First-principles data

Calculations on an In atom (neighbours O at 2.16, 2.20, 2.34, 2.44 and 2.47 Å; nearest metal Ga at 3.06 Å; 2.06 Å from the defect) with the most spin in its sphere at an O vacancy (charge +1; the missing O was bonded to 1 In and 3 Zn; nearest metals In at 2.1 Å, Zn at 2.1 Å, Zn at 2.4 Å, Zn at 3.0 Å and Zn at 3.1 Å) in low-density amorphous InGaZnO4 (4.75 g/cm³) with r²SCAN (remark: a learned potential made the glass; it may ionize in a larger cell; this form is never the stable one in HSE06) yield a s-projected atomic spin population (PAW sphere) of 0.153 electrons, an atomic p spin population (PAW sphere) of 0.048 electrons and a d-orbital spin population in the atom's PAW sphere of 0.003 electrons.
With r²SCAN, we obtain for an In atom (neighbours O at 2.04, 2.05, 2.11 and 2.14 Å; nearest metal Ga at 3.37 Å; 4.79 Å from the defect) at an O vacancy (charge +1; the missing O was bonded to 3 Ga; nearest metals Ga at 1.9 Å, Ga at 2.2 Å, Ga at 2.2 Å, Ga at 3.3 Å and In at 3.3 Å) in amorphous indium-gallium oxide (1:1 In:Ga) (remark: a learned potential made the glass; it may ionize in a larger cell; this form is never the stable one in HSE06) a s-projected atomic spin population (PAW sphere) of 0.006 electrons, an atomic p spin population (PAW sphere) of 0.002 electrons and a d-orbital spin population in the atom's PAW sphere of 0.002 electrons.
Calculations on a Zn atom (neighbours O at 1.98, 2.00, 2.01 and 2.06 Å; H at 1.84 Å; nearest metal In at 2.91 Å; 1.84 Å from the defect) at interstitial H (charge 0; as H on metal; nearest metals Zn at 1.8 Å, In at 2.3 Å, In at 2.8 Å, Zn at 3.0 Å and Ga at 3.1 Å) in amorphous oxide with a metal composition of In:Ga:Zn = 3:1:2 with LAK on r2SCAN geometries (remark: a learned potential made the glass; the structure isn't a minimum in HSE06; this form is never the stable one in HSE06) yield a s-projected atomic spin population (PAW sphere) of -0.011 electrons, an atomic p spin population (PAW sphere) of -0.007 electrons and a d-orbital spin population in the atom's PAW sphere of 0.054 electrons.
Calculations on a Zn atom (neighbours O at 1.87, 1.91 and 2.00 Å; nearest metal Zn at 2.87 Å; 4.93 Å from the defect) at an O vacancy holding one H (charge 0; as H on metal; the missing O was bonded to 4 Zn; nearest metals Zn at 1.8 Å, Zn at 1.8 Å, Zn at 2.2 Å, Zn at 2.7 Å and Zn at 3.3 Å) in amorphous gallium-zinc oxide (1:5 Ga:Zn) with r²SCAN (remark: a learned potential made the glass; it may ionize in a larger cell; this form is never the stable one in HSE06) yield a s-projected atomic spin population (PAW sphere) of 0.003 electrons, an atomic p spin population (PAW sphere) of 0.001 electrons and a d-orbital spin population in the atom's PAW sphere of 0.001 electrons.
Calculations on a Zn atom (neighbours O at 1.98, 1.98, 2.00 and 2.27 Å; nearest metal Ga at 2.83 Å; 2.04 Å from the defect) at an O vacancy (charge +1; the missing O was bonded to 1 In and 2 Zn; nearest metals Zn at 2.0 Å, Zn at 2.3 Å, In at 2.3 Å, Ga at 3.3 Å and Ga at 3.5 Å) in amorphous In-Ga-Zn oxide (In:Ga:Zn = 1:1:2) with r²SCAN (remark: a learned potential made the glass; it may ionize in a larger cell; this form is never the stable one in HSE06) yield a s-projected atomic spin population (PAW sphere) of 0.014 electrons, an atomic p spin population (PAW sphere) of 0.005 electrons and a d-orbital spin population in the atom's PAW sphere of 0.002 electrons.
Calculations on a Ga atom (neighbours O at 1.89, 1.99, 2.01 and 2.02 Å; nearest metal Ga at 3.10 Å; 2.43 Å from the defect) with the most spin in its sphere at an O vacancy holding two H (charge +1; as one H on metal and a hydroxyl; the missing O was bonded to 3 Ga; nearest metals Ga at 1.9 Å, Ga at 1.9 Å, Ga at 2.5 Å, Ga at 3.3 Å and Ga at 3.5 Å) in amorphous Ga2O3 (a-Ga2O3) with r²SCAN (remark: a learned potential made the glass; this form is never the stable one in HSE06) yield a s-projected atomic spin population (PAW sphere) of 0.189 electrons, an atomic p spin population (PAW sphere) of 0.095 electrons and a d-orbital spin population in the atom's PAW sphere of 0.008 electrons.
Calculations on a Zn atom (neighbours O at 1.95, 1.96, 2.03 and 2.46 Å; nearest metal Zn at 3.01 Å; 2.07 Å from the defect) at an O vacancy holding one H (charge 0; as H on metal; the missing O was bonded to 2 Ga and 2 Zn; nearest metals Ga at 1.9 Å, Zn at 2.1 Å, Ga at 2.1 Å, Zn at 3.2 Å and Ga at 3.2 Å) in amorphous gallium-zinc oxide (2:1 Ga:Zn) with HSE06 on r2SCAN geometries (remark: a learned potential made the glass; this form is never the stable one in HSE06) yield a s-projected atomic spin population (PAW sphere) of 0.012 electrons, an atomic p spin population (PAW sphere) of 0.012 electrons and a d-orbital spin population in the atom's PAW sphere of 0.005 electrons.
With LAK on r2SCAN geometries, we obtain for an In atom (neighbours O at 2.07, 2.11, 2.12, 2.18 and 2.52 Å; nearest metal In at 3.10 Å; 2.43 Å from the defect) at an O vacancy (charge +1; the missing O was bonded to 4 In; nearest metals In at 2.1 Å, In at 2.3 Å, In at 2.4 Å, In at 2.4 Å and Zn at 3.3 Å) in amorphous In-Zn oxide (In:Zn = 1:1) (remark: a learned potential made the glass; it may ionize in a larger cell; this form is never the stable one in HSE06) a s-projected atomic spin population (PAW sphere) of 0.006 electrons, an atomic p spin population (PAW sphere) of 0.000 electrons and a d-orbital spin population in the atom's PAW sphere of 0.002 electrons.
Calculations on an O atom (neighbours Ga at 1.84 Å (which has 4 O), Ga at 1.87 Å (3 O), Ga at 1.93 Å (5 O); 2.26 Å from the defect) at an O vacancy (charge +1; the missing O was bonded to 1 Ga and 3 Zn; nearest metals Zn at 1.4 Å, Ga at 1.6 Å, Ga at 3.2 Å, Zn at 3.2 Å and Ga at 3.6 Å) in amorphous In-Ga-Zn oxide (In:Ga:Zn = 1:3:2) with HSE06 on r2SCAN geometries (remark: a learned potential made the glass; this form is never the stable one in HSE06) yield a s-projected atomic spin population (PAW sphere) of 0.006 electrons and an atomic p spin population (PAW sphere) of 0.057 electrons.
With HSE06 on r2SCAN geometries, we obtain for a Zn atom (neighbours O at 1.88, 1.98, 1.99 and 2.05 Å; nearest metal Zn at 2.83 Å; 4.65 Å from the defect) at an O vacancy (charge +1; the missing O was bonded to 1 Ga and 3 Zn; nearest metals Zn at 1.6 Å, Zn at 1.7 Å, Zn at 2.4 Å, Ga at 3.1 Å and Ga at 3.3 Å) in amorphous gallium-zinc oxide (1:1 Ga:Zn) (remark: a learned potential made the glass; this form is never the stable one in HSE06) a s-projected atomic spin population (PAW sphere) of 0.002 electrons, an atomic p spin population (PAW sphere) of 0.002 electrons and a d-orbital spin population in the atom's PAW sphere of 0.001 electrons.
Calculations on a Ga atom (neighbours O at 1.88, 1.92, 2.00, 2.01 and 2.03 Å; nearest metal Ga at 2.85 Å; 4.36 Å from the defect) at an O vacancy holding two H (charge +1; as H2; the missing O was bonded to 3 Ga; nearest metals Ga at 1.7 Å, Ga at 2.6 Å, Ga at 2.8 Å, Ga at 2.9 Å and Ga at 3.4 Å) in amorphous gallium-zinc oxide (5:1 Ga:Zn) with LAK on r2SCAN geometries (remark: a learned potential made the glass; this form is never the stable one in HSE06) yield a s-projected atomic spin population (PAW sphere) of 0.004 electrons, an atomic p spin population (PAW sphere) of 0.003 electrons and a d-orbital spin population in the atom's PAW sphere of 0.001 electrons.
With HSE06 on r2SCAN geometries, we obtain for an In atom (neighbours O at 2.01, 2.04, 2.12 and 2.14 Å; nearest metal Zn at 2.90 Å; 4.53 Å from the defect) at an O vacancy (charge +1; the missing O was bonded to 1 In, 1 Ga and 2 Zn; nearest metals Ga at 1.8 Å, In at 2.3 Å, Zn at 2.3 Å, Zn at 2.5 Å and Zn at 3.4 Å) in amorphous oxide with a metal composition of In:Ga:Zn = 4:1:1 (remark: a learned potential made the glass; it may ionize in a larger cell; this form is never the stable one in HSE06) a s-projected atomic spin population (PAW sphere) of 0.004 electrons, an atomic p spin population (PAW sphere) of 0.002 electrons and a d-orbital spin population in the atom's PAW sphere of 0.001 electrons.
Calculations on a Ga atom (neighbours O at 1.90, 1.92, 1.94, 1.95 and 2.02 Å; H at 2.07 Å; nearest metal Ga at 2.90 Å; 2.07 Å from the defect) at interstitial H (charge 0; as H on metal; nearest metals Ga at 2.1 Å, Ga at 2.1 Å, Ga at 2.6 Å, Ga at 3.0 Å and Ga at 3.1 Å) in amorphous indium-gallium oxide (1:5 In:Ga) with LAK on r2SCAN geometries (remark: a learned potential made the glass; this form is never the stable one in HSE06) yield a s-projected atomic spin population (PAW sphere) of -0.007 electrons, an atomic p spin population (PAW sphere) of -0.001 electrons and a d-orbital spin population in the atom's PAW sphere of 0.012 electrons.